Relaxed structures from a DFT study of CH3CHOH adsorbed on Ru(0001) precovered with 1.9 (Cp) per nm²

They can include metastable forms and reference structures, such as a clean host or a free molecule. Learned potentials proposed many of the starting structures, and made any amorphous part.

A slab (C17H20ORu100), relaxed in rev-vdW-DF2 with the first 50 atoms held:
138
Lattice="13.5531 0 0 -6.7765 11.7373 0 0 0 22.5" pbc="T T F"
Ru 0 1.565 6
Ru 2.711 1.565 6
Ru 5.421 1.565 6
Ru 8.132 1.565 6
Ru 10.842 1.565 6
Ru -1.355 3.912 6
Ru 1.355 3.912 6
Ru 4.066 3.912 6
Ru 6.777 3.912 6
Ru 9.487 3.912 6
Ru -2.711 6.26 6
Ru 0 6.26 6
Ru 2.711 6.26 6
Ru 5.421 6.26 6
Ru 8.132 6.26 6
Ru -4.066 8.607 6
Ru -1.355 8.607 6
Ru 1.355 8.607 6
Ru 4.066 8.607 6
Ru 6.776 8.607 6
Ru -5.421 10.955 6
Ru -2.711 10.955 6
Ru 0 10.955 6
Ru 2.711 10.955 6
Ru 5.421 10.955 6
Ru 1.355 0.782 8.138
Ru 4.066 0.782 8.138
Ru 6.777 0.782 8.138
Ru 9.487 0.782 8.138
Ru 12.198 0.782 8.138
Ru 0 3.13 8.138
Ru 2.711 3.13 8.138
Ru 5.421 3.13 8.138
Ru 8.132 3.13 8.138
Ru 10.843 3.13 8.138
Ru -1.355 5.477 8.138
Ru 1.355 5.477 8.138
Ru 4.066 5.477 8.138
Ru 6.777 5.477 8.138
Ru 9.487 5.477 8.138
Ru -2.711 7.825 8.138
Ru 0 7.825 8.138
Ru 2.711 7.825 8.138
Ru 5.421 7.825 8.138
Ru 8.132 7.825 8.138
Ru -4.066 10.172 8.138
Ru -1.355 10.172 8.138
Ru 1.355 10.172 8.138
Ru 4.066 10.172 8.138
Ru 6.777 10.172 8.138
Ru 6.77 8.607 10.249
Ru 0 1.56 10.265
Ru 2.715 1.568 10.27
Ru 5.416 1.574 10.274
Ru 8.133 1.572 10.268
Ru 10.853 1.565 10.264
Ru -1.352 3.914 10.277
Ru 1.361 3.921 10.287
Ru 4.067 3.914 10.268
Ru 6.775 3.904 10.261
Ru 9.495 3.92 10.287
Ru -2.709 6.265 10.275
Ru 0.005 6.263 10.274
Ru 2.712 6.264 10.274
Ru 5.416 6.26 10.264
Ru 8.137 6.26 10.279
Ru -4.068 8.61 10.274
Ru -1.364 8.614 10.264
Ru 1.357 8.605 10.26
Ru 4.063 8.606 10.275
Ru 2.71 10.948 10.281
Ru -5.426 10.954 10.263
Ru -2.714 10.962 10.293
Ru -0.005 10.955 10.279
Ru 5.427 10.965 10.271
Ru 1.373 0.814 12.324
Ru 4.068 0.797 12.331
Ru 6.766 0.767 12.316
Ru 9.466 0.774 12.309
Ru 2.701 3.12 12.337
Ru 0.049 3.155 12.314
Ru 1.373 5.439 12.331
Ru -1.357 5.471 12.331
Ru 4.046 5.481 12.319
Ru 6.764 5.478 12.335
Ru 9.545 5.488 12.331
Ru -2.709 7.794 12.324
Ru 5.405 7.81 12.321
Ru -1.371 10.205 12.328
Ru 4.089 10.167 12.308
Ru 12.175 0.832 12.399
Ru 5.415 3.127 12.435
Ru 8.132 3.121 12.378
Ru 10.874 3.13 12.357
Ru -0.013 7.81 12.376
Ru 2.726 7.827 12.437
Ru 8.141 7.829 12.37
Ru -4.034 10.18 12.432
Ru 1.37 10.184 12.36
Ru 6.77 10.184 12.371
C 7.969 4.309 14.447
C 7.183 8.748 14.443
C 11.809 1.342 14.454
O 11.263 2.732 14.529
C 7.648 2.908 14.522
C 5.63 4.121 14.521
C 6.733 5.095 14.454
C 0.423 7.647 14.511
C 8.514 8.178 14.487
C 2.528 8.708 14.544
C 0.212 9.072 14.454
C -4.094 9.314 14.527
C 1.495 9.762 14.483
C 7.268 10.201 14.481
C -4.85 10.533 14.528
H 9.801 0.534 14.649
C 6.175 2.796 14.555
H -1.528 3.356 14.578
C 1.88 7.43 14.552
H 8.941 4.71 14.753
H 6.284 8.204 14.751
H -0.72 9.56 14.755
H 4.639 4.377 14.901
H -4.478 11.477 14.928
H 12.768 1.349 15
H 5.658 1.937 14.984
H 8.306 2.174 14.984
H 6.672 6.038 15.001
H 2.325 6.519 14.954
H -0.286 6.951 14.96
H 8.734 7.23 14.98
H 3.522 8.88 14.958
H -3.094 9.224 14.954
H 1.606 10.702 15.027
H 6.527 10.802 15.01
C 10.783 0.495 15.173
H 4.313 11.176 15.19
H 10.616 0.841 16.21

A slab (C17H20ORu100), relaxed in rev-vdW-DF2 with the first 50 atoms held:
138
Lattice="13.5531 0 0 -6.7765 11.7373 0 0 0 22.5" pbc="T T F"
Ru 0 1.565 6
Ru 2.711 1.565 6
Ru 5.421 1.565 6
Ru 8.132 1.565 6
Ru 10.842 1.565 6
Ru -1.355 3.912 6
Ru 1.355 3.912 6
Ru 4.066 3.912 6
Ru 6.777 3.912 6
Ru 9.487 3.912 6
Ru -2.711 6.26 6
Ru 0 6.26 6
Ru 2.711 6.26 6
Ru 5.421 6.26 6
Ru 8.132 6.26 6
Ru -4.066 8.607 6
Ru -1.355 8.607 6
Ru 1.355 8.607 6
Ru 4.066 8.607 6
Ru 6.776 8.607 6
Ru -5.421 10.955 6
Ru -2.711 10.955 6
Ru 0 10.955 6
Ru 2.711 10.955 6
Ru 5.421 10.955 6
Ru 1.355 0.782 8.138
Ru 4.066 0.782 8.138
Ru 6.777 0.782 8.138
Ru 9.487 0.782 8.138
Ru 12.198 0.782 8.138
Ru 0 3.13 8.138
Ru 2.711 3.13 8.138
Ru 5.421 3.13 8.138
Ru 8.132 3.13 8.138
Ru 10.843 3.13 8.138
Ru -1.355 5.477 8.138
Ru 1.355 5.477 8.138
Ru 4.066 5.477 8.138
Ru 6.777 5.477 8.138
Ru 9.487 5.477 8.138
Ru -2.711 7.825 8.138
Ru 0 7.825 8.138
Ru 2.711 7.825 8.138
Ru 5.421 7.825 8.138
Ru 8.132 7.825 8.138
Ru -4.066 10.172 8.138
Ru -1.355 10.172 8.138
Ru 1.355 10.172 8.138
Ru 4.066 10.172 8.138
Ru 6.777 10.172 8.138
Ru 8.134 6.26 10.25
Ru 0.009 1.562 10.277
Ru 2.705 1.562 10.265
Ru 5.415 1.566 10.275
Ru 8.126 1.564 10.256
Ru 10.843 1.563 10.272
Ru -1.352 3.913 10.313
Ru 1.354 3.91 10.276
Ru 4.07 3.921 10.283
Ru 6.774 3.919 10.277
Ru 9.484 3.904 10.264
Ru -2.7 6.265 10.276
Ru 0 6.258 10.265
Ru 2.706 6.261 10.267
Ru 5.421 6.267 10.268
Ru -4.068 8.616 10.27
Ru -1.35 8.612 10.256
Ru 1.351 8.599 10.275
Ru 4.066 8.608 10.283
Ru 6.771 8.607 10.261
Ru -5.42 10.956 10.269
Ru -2.725 10.958 10.265
Ru -0.008 10.95 10.27
Ru 2.706 10.953 10.287
Ru 5.422 10.955 10.268
Ru 12.189 0.75 12.313
Ru 4.072 0.809 12.331
Ru 6.739 0.792 12.324
Ru 5.407 3.105 12.326
Ru 8.128 3.112 12.35
Ru 2.759 3.151 12.316
Ru -1.329 5.48 12.325
Ru 1.387 5.478 12.332
Ru 4.035 5.476 12.327
Ru 9.503 5.475 12.306
Ru -2.706 7.816 12.344
Ru 2.7 7.822 12.325
Ru 8.118 7.835 12.345
Ru -4.098 10.223 12.328
Ru 1.384 10.152 12.313
Ru 4.048 10.16 12.325
Ru 6.775 10.193 12.319
Ru 1.36 0.814 12.426
Ru 9.489 0.754 12.402
Ru 0.035 3.136 12.363
Ru 10.848 3.135 12.418
Ru 6.765 5.472 12.388
Ru 0.008 7.819 12.439
Ru 5.394 7.847 12.429
Ru -1.345 10.19 12.376
C -2.399 9.24 14.431
C 10.051 1.069 14.516
C 0.958 1.306 14.467
C 8.668 1.467 14.47
C 10.865 2.3 14.522
O 0.468 2.714 14.543
C 8.579 2.933 14.461
C 9.971 3.422 14.506
C 6.233 5.823 14.504
C 7.607 6.256 14.451
C 5.395 7.039 14.532
C -0.889 7.445 14.537
C 7.664 7.72 14.458
C -2.323 7.787 14.472
C 6.265 8.18 14.51
C -1.063 9.8 14.5
H 1.257 3.302 14.612
C -0.127 8.659 14.553
H -3.293 9.8 14.725
H 0.062 0.731 14.767
H 7.846 0.835 14.816
H 8.441 5.642 14.793
H 11.871 2.354 14.938
H 10.252 4.397 14.908
H -0.527 6.497 14.936
H 5.984 9.163 14.895
H 10.392 0.133 14.96
H 7.784 3.432 15.022
H 5.911 4.884 14.958
H 4.388 7.049 14.95
H -3.076 7.184 14.984
H 8.442 8.249 15.016
H 0.876 8.739 14.974
H -0.86 10.747 15.004
H 2.97 1.661 15.22
H 2.324 0.039 15.538
C 2.057 1.105 15.491
H 1.726 1.425 16.498

A slab (C17H20ORu100), relaxed in rev-vdW-DF2 with the first 50 atoms held:
138
Lattice="13.5531 0 0 -6.7765 11.7373 0 0 0 22.5" pbc="T T F"
Ru 0 1.565 6
Ru 2.711 1.565 6
Ru 5.421 1.565 6
Ru 8.132 1.565 6
Ru 10.842 1.565 6
Ru -1.355 3.912 6
Ru 1.355 3.912 6
Ru 4.066 3.912 6
Ru 6.777 3.912 6
Ru 9.487 3.912 6
Ru -2.711 6.26 6
Ru 0 6.26 6
Ru 2.711 6.26 6
Ru 5.421 6.26 6
Ru 8.132 6.26 6
Ru -4.066 8.607 6
Ru -1.355 8.607 6
Ru 1.355 8.607 6
Ru 4.066 8.607 6
Ru 6.776 8.607 6
Ru -5.421 10.955 6
Ru -2.711 10.955 6
Ru 0 10.955 6
Ru 2.711 10.955 6
Ru 5.421 10.955 6
Ru 1.355 0.782 8.138
Ru 4.066 0.782 8.138
Ru 6.777 0.782 8.138
Ru 9.487 0.782 8.138
Ru 12.198 0.782 8.138
Ru 0 3.13 8.138
Ru 2.711 3.13 8.138
Ru 5.421 3.13 8.138
Ru 8.132 3.13 8.138
Ru 10.843 3.13 8.138
Ru -1.355 5.477 8.138
Ru 1.355 5.477 8.138
Ru 4.066 5.477 8.138
Ru 6.777 5.477 8.138
Ru 9.487 5.477 8.138
Ru -2.711 7.825 8.138
Ru 0 7.825 8.138
Ru 2.711 7.825 8.138
Ru 5.421 7.825 8.138
Ru 8.132 7.825 8.138
Ru -4.066 10.172 8.138
Ru -1.355 10.172 8.138
Ru 1.355 10.172 8.138
Ru 4.066 10.172 8.138
Ru 6.777 10.172 8.138
Ru -0.005 1.563 10.287
Ru 2.711 1.559 10.286
Ru 5.424 1.563 10.282
Ru 8.129 1.571 10.282
Ru 10.846 1.566 10.262
Ru -1.356 3.908 10.276
Ru 1.361 3.916 10.266
Ru 4.063 3.916 10.264
Ru 6.777 3.915 10.28
Ru 9.477 3.916 10.253
Ru -2.714 6.261 10.286
Ru 0.006 6.251 10.28
Ru 2.702 6.255 10.259
Ru 5.422 6.265 10.266
Ru 8.128 6.26 10.275
Ru -4.065 8.611 10.284
Ru -1.36 8.62 10.288
Ru 1.348 8.614 10.278
Ru 4.068 8.612 10.277
Ru 6.774 8.608 10.268
Ru -5.431 10.954 10.26
Ru -2.712 10.953 10.262
Ru 0.004 10.962 10.251
Ru 2.714 10.961 10.28
Ru 5.427 10.955 10.257
Ru 1.33 0.784 12.323
Ru 6.791 0.791 12.334
Ru 0.05 3.13 12.318
Ru 2.684 3.141 12.331
Ru 5.447 3.111 12.324
Ru 8.105 3.13 12.331
Ru -1.389 5.478 12.322
Ru 4.061 5.458 12.348
Ru 9.498 5.494 12.329
Ru -2.735 7.786 12.32
Ru 0.001 7.821 12.346
Ru 8.15 7.83 12.317
Ru 2.712 7.882 12.304
Ru 1.38 10.156 12.324
Ru 4.08 10.162 12.32
Ru 6.777 10.167 12.321
Ru 4.052 0.804 12.351
Ru 9.476 0.764 12.369
Ru 12.211 0.779 12.443
Ru 10.851 3.145 12.365
Ru 1.325 5.516 12.428
Ru 6.787 5.47 12.417
Ru 5.433 7.834 12.419
Ru -4.08 10.173 12.431
Ru -1.347 10.174 12.382
C 3.91 0.467 14.486
C 9.877 0.621 14.507
C 12.012 1.622 14.544
C 9.707 2.054 14.45
C 11.008 2.705 14.482
C 5.864 5.078 14.507
C 4.481 5.578 14.461
C 0.934 6.074 14.468
C 4.579 7.041 14.492
C 5.962 7.429 14.547
O 0.423 7.48 14.522
H 1.203 8.087 14.501
C -3.315 9.884 14.548
C -1.849 10.061 14.51
C -3.924 11.183 14.533
C -1.6 11.484 14.462
C 11.327 0.363 14.552
C 6.767 6.191 14.553
H 8.783 2.561 14.747
H -1.097 5.344 14.714
H 6.124 0.204 14.763
H 3.765 7.684 14.834
H 6.114 4.077 14.866
H -4.925 11.39 14.914
H 3.803 1.433 14.984
H -0.544 1.77 14.963
H 11.147 3.647 15.014
H 3.686 5.048 14.992
H 1.886 6.069 15.023
H 7.774 6.144 14.969
H 6.31 8.356 15.005
H -3.784 8.996 14.972
H -1.165 9.347 14.973
H 4.971 11.179 14.956
H 2.372 11.686 14.964
H 0.18 4.206 15.236
C -0.106 5.268 15.213
H -0.239 5.635 16.248

A slab (C17H20ORu100), relaxed in rev-vdW-DF2 with the first 50 atoms held:
138
Lattice="13.5531 0 0 -6.7765 11.7373 0 0 0 22.5" pbc="T T F"
Ru 0 1.565 6
Ru 2.711 1.565 6
Ru 5.421 1.565 6
Ru 8.132 1.565 6
Ru 10.842 1.565 6
Ru -1.355 3.912 6
Ru 1.355 3.912 6
Ru 4.066 3.912 6
Ru 6.777 3.912 6
Ru 9.487 3.912 6
Ru -2.711 6.26 6
Ru 0 6.26 6
Ru 2.711 6.26 6
Ru 5.421 6.26 6
Ru 8.132 6.26 6
Ru -4.066 8.607 6
Ru -1.355 8.607 6
Ru 1.355 8.607 6
Ru 4.066 8.607 6
Ru 6.776 8.607 6
Ru -5.421 10.955 6
Ru -2.711 10.955 6
Ru 0 10.955 6
Ru 2.711 10.955 6
Ru 5.421 10.955 6
Ru 1.355 0.782 8.138
Ru 4.066 0.782 8.138
Ru 6.777 0.782 8.138
Ru 9.487 0.782 8.138
Ru 12.198 0.782 8.138
Ru 0 3.13 8.138
Ru 2.711 3.13 8.138
Ru 5.421 3.13 8.138
Ru 8.132 3.13 8.138
Ru 10.843 3.13 8.138
Ru -1.355 5.477 8.138
Ru 1.355 5.477 8.138
Ru 4.066 5.477 8.138
Ru 6.777 5.477 8.138
Ru 9.487 5.477 8.138
Ru -2.711 7.825 8.138
Ru 0 7.825 8.138
Ru 2.711 7.825 8.138
Ru 5.421 7.825 8.138
Ru 8.132 7.825 8.138
Ru -4.066 10.172 8.138
Ru -1.355 10.172 8.138
Ru 1.355 10.172 8.138
Ru 4.066 10.172 8.138
Ru 6.777 10.172 8.138
Ru -0.007 1.574 10.24
Ru 8.133 1.548 10.269
Ru 2.713 1.564 10.276
Ru 5.424 1.558 10.261
Ru 10.836 1.553 10.274
Ru -1.352 3.919 10.289
Ru 1.361 3.915 10.281
Ru 4.072 3.92 10.262
Ru 6.76 3.917 10.284
Ru 9.49 3.923 10.276
Ru -2.714 6.252 10.261
Ru -0.006 6.263 10.281
Ru 2.708 6.266 10.252
Ru 5.414 6.26 10.278
Ru 8.135 6.253 10.278
Ru -4.062 8.605 10.277
Ru -1.354 8.608 10.263
Ru 1.347 8.607 10.279
Ru 4.066 8.604 10.273
Ru 6.773 8.607 10.284
Ru -5.424 10.954 10.277
Ru -2.709 10.953 10.281
Ru 0.005 10.955 10.265
Ru 2.716 10.953 10.264
Ru 5.417 10.956 10.264
Ru 4.1 0.765 12.318
Ru 6.76 0.759 12.324
Ru 2.706 3.139 12.34
Ru 8.122 3.116 12.331
Ru 10.854 3.147 12.338
Ru 0 3.175 12.324
Ru -1.354 5.442 12.338
Ru 1.347 5.489 12.319
Ru 6.807 5.514 12.323
Ru 9.465 5.491 12.334
Ru 5.406 7.824 12.331
Ru 8.124 7.787 12.323
Ru 2.736 7.851 12.324
Ru -4.068 10.184 12.311
Ru 1.386 10.208 12.321
Ru 4.04 10.157 12.325
Ru 1.354 0.774 12.355
Ru 9.436 0.847 12.41
Ru 12.2 0.761 12.36
Ru 5.425 3.137 12.397
Ru 4.057 5.502 12.434
Ru -2.728 7.819 12.38
Ru 0.022 7.834 12.359
Ru 6.787 10.136 12.43
Ru -1.347 10.188 12.445
C 9.151 1.993 14.215
H 8.354 2.849 14.199
C 0.021 1.13 14.428
C 1.222 0.308 14.468
C 12.399 0.279 14.476
C 4.19 2.72 14.462
O 10.417 2.719 14.512
C 2.911 3.423 14.467
C 5.269 3.677 14.522
C 3.23 4.859 14.517
C -1.443 7.392 14.462
C -0.207 8.157 14.488
C -2.574 8.29 14.512
C -0.595 9.577 14.542
C -6.012 10.639 14.514
C 6.105 10.626 14.528
C 4.655 5.022 14.553
C -2.027 9.663 14.553
H -0.01 2.177 14.743
H 4.299 1.677 14.772
H -1.496 6.339 14.754
H 10.199 3.595 14.899
H 2.525 5.603 14.893
H -5.403 9.834 14.93
H 5.509 9.811 14.94
H 0.067 10.347 14.938
H 2.125 0.633 14.99
H 11.488 0.602 14.976
H 2.04 3.022 14.989
H 6.22 3.464 15.011
H 5.157 5.887 14.985
H 0.691 7.789 14.99
H -3.517 8.016 14.988
H -2.578 10.499 14.987
H 7.696 0.831 15.293
C 8.725 1.192 15.441
H 9.37 0.314 15.594
H 8.753 1.814 16.356
